DFT results

HSE gives the vacancy–silicon complex (V_O–Si_Al) in α-aluminum(III) oxide (charge -2, spin 1/2, about C1 symmetry, nucleus: Al with 5 O at 1.79 to 2.16 Å, 2.33 Å from the atom with the most spin) a ²⁷Al CQ of -15.0 MHz, a quadrupole asymmetry parameter of 0.53, an integrated spin magnetization in the atom's Voronoi volume of 0.051 electrons, a l = 0 projected spin population in the atom's PAW sphere of 0.012 electrons, an atomic p spin population ρp (PAW sphere) of 0.012 electrons and a Nd↑ − Nd↓ in the atom's PAW sphere of 0.004 electrons.

r2SCAN on HSE06 geometries gives a substitutional phosphorus impurity at the nitrogen site (P_N) in 2H-aluminium nitride (charge +3, spin 1/2, about C1 symmetry, nucleus: Al with 4 N at 1.87 to 1.91 Å, 4.98 Å from the atom with the most spin) (remark: a lower, rearranged state exists; the sign means little, as η is near 1) a ²⁷Al CQ of 3.32 MHz.